DFT results

Crystal  Space group  System  lab value  Method  Remark  Result
Al2 As4 Ca1 Sr2  C2/m  conduction electrons  -  r2SCAN + SOC  The undoped crystal's own electrons and holes change the coefficient by 10 μV/K or more up to 10¹⁸ per cm³ at 600 K and up to 10¹⁹ at 900 K, and the second set's often at heavier doping and lower temperature too. Those values hang on the gap, and on giving electrons and holes the same relaxation time. r2SCAN usually makes a gap too narrow. HSE06 gives these bands a gap of 0.78 eV  S at carrier concentration 1e+18 cm⁻³ and T = 300 K -397 μV/K; S at carrier concentration 1e+19 cm⁻³ and T = 300 K -209 μV/K; S at carrier concentration 1e+20 cm⁻³ and T = 300 K -74 μV/K; S at carrier concentration 1e+21 cm⁻³ and T = 300 K -21 μV/K
Ba1 Ca1 Pb1  Pnma  -  -  r2SCAN + SOC  The undoped crystal's own electrons and holes change the coefficient by 10 μV/K or more up to 10¹⁹ per cm³ at 600 K and up to 10²⁰ at 900 K, and the second set's often at heavier doping and lower temperature too. Those values, of which some even have their sign reversed, hang on the gap, and on giving electrons and holes the same relaxation time. r2SCAN usually makes a gap too narrow. HSE06 gives these bands a gap of 0.38 eV  intrinsic Seebeck coefficient along the c axis at 300 K -577 μV/K; intrinsic Seebeck coefficient along the c axis at 600 K -336 μV/K; intrinsic Seebeck coefficient along the c axis at 900 K -259 μV/K
alpha-CdSO4  Pmn21  -  density = 4.691 g/cm³ (293 K)  DFT-r2SCAN  -  convex hull distance ΔE_hull 0.0 meV/atom; cohesion energy 4.10 eV per atom; mass per unit volume 4.71 g cm⁻³
FeB2O4  P-1  -  -  r2SCAN+U  -  constant-volume specific heat capacity at 298 K 0.678 J/(g K)
Ba2 S5 W1  I4mm  T = 300 K  -  r2SCAN+rVV10  -  frequency at 50% cumulative lattice thermal conductivity 33 1/cm; frequency at 90% cumulative lattice thermal conductivity 94 1/cm
Ba1 Ge1 Sr1  Pnma  -  -  r2SCAN + SOC  The undoped crystal's own electrons and holes change the coefficient by 10 μV/K or more up to 10¹⁸ per cm³ at 300 K, up to 10¹⁹ at 600 K and up to 10²⁰ at 900 K, and the second set's often at heavier doping and lower temperature too. Those values, of which some even have their sign reversed, hang on the gap, and on giving electrons and holes the same relaxation time. r2SCAN usually makes a gap too narrow. HSE06 gives these bands a gap of 0.36 eV  intrinsic carrier density at 300 K 1.2e+17 per cm³; intrinsic carrier density at 600 K 2.5e+18 per cm³; intrinsic carrier density at 900 K 1.2e+19 per cm³
Te2 W1  P-6m2  -  -  HSE06 + SOC  -  undoped conductivity σ divided by scattering time τ at 600 K 0.00078 ×10¹⁸ per Ω m s; undoped conductivity σ divided by scattering time τ at 900 K 0.032 ×10¹⁸ per Ω m s
Ca1 Ge2 N4 Zn1  I-4  -  -  DFT-r2SCAN  -  vibrational free energy at 50 K 73 meV/atom; vibrational free energy at 100 K 72 meV/atom; vibrational free energy at 200 K 63 meV/atom; vibrational free energy at 298 K 48 meV/atom; vibrational free energy at 600 K -34 meV/atom; vibrational free energy at 1000 K -196 meV/atom
SrSnTe2  R-3m  -  -  r2SCAN+rVV10  -  rms vibrational amplitude of strontium in the c direction at 298 K 0.115 Å; u_rms of Sr perpendicular to c at 298 K 0.110 Å; rms vibrational amplitude of tin in the c direction at 298 K 0.135 Å; u_rms of Sn perpendicular to c at 298 K 0.139 Å; rms vibrational amplitude of tellurium in the c direction at 298 K 0.106 Å; u_rms of Te perpendicular to c at 298 K 0.111 Å
Cd4 O1 S3  Pmn21  -  -  DFT-r2SCAN  signs depend on the cell's orientation  electronic EO coefficient r33^el -0.12 pm/V; electronic EO coefficient r51^el 0.00 pm/V; electronic EO coefficient r23^el -0.01 pm/V; electronic EO coefficient r42^el -0.01 pm/V; electronic EO coefficient r13^el 0.00 pm/V
BaCaFe4O8  P-31m  -  -  r2SCAN+U  -  high-frequency edge of the phonon DOS 833 1/cm; maximum ω_LO(Γ) 824 1/cm; average phonon frequency 333 1/cm; Debye temperature from the first moment of the phonon density of states 639 K; widest phononic band gap 129 1/cm; energy of zero-point lattice vibrations 62.0 meV/atom
O6 Ta2 Ti1  C2/m  -  -  r2SCAN+U  -  volume 11.7 Å³/atom
Ge2 La6 S14 Zn1  P3  -  -  DFT-r2SCAN  -  position of the strongest Raman peak 364 1/cm; % of total integrated Raman intensity in the dominant peak 37; Raman efficiency of the strongest peak 1100 ×10⁻⁹ per cm per sr; spectrally integrated Raman efficiency (all bands) 2800 ×10⁻⁹ per cm per sr; isotropic average of the electronic dielectric tensor 6.53
Al5 Mo1  P6322  conduction electrons  -  r2SCAN + SOC  The undoped crystal's own electrons and holes change the coefficient by 10 μV/K or more up to 10²¹ per cm³ at 300 K, up to 10²¹ at 600 K and up to 10²¹ at 900 K, and the second set's often at heavier doping and lower temperature too. Those values hang on the overlap, and on giving electrons and holes the same relaxation time. HSE06 gives these bands no gap  S at carrier concentration 1e+18 cm⁻³ and T = 300 K 0 μV/K; S at carrier concentration 1e+19 cm⁻³ and T = 300 K 0 μV/K; S at carrier concentration 1e+20 cm⁻³ and T = 300 K 0 μV/K; S at carrier concentration 1e+21 cm⁻³ and T = 300 K 0 μV/K
MgGeP2  I-42d  -  -  DFT-r2SCAN  signs depend on the cell's orientation  electronic EO coefficient r63^el -3.73 pm/V; electronic EO coefficient r41^el -3.48 pm/V
K2 O4 Sr1 Zn2  C2/m  -  -  DFT-r2SCAN  -  high-frequency edge of the phonon DOS 619 1/cm; maximum ω_LO(Γ) 619 1/cm; average phonon frequency 241 1/cm; Debye temperature from the first moment of the phonon density of states 463 K; widest phononic band gap 77 1/cm; energy of zero-point lattice vibrations 44.9 meV/atom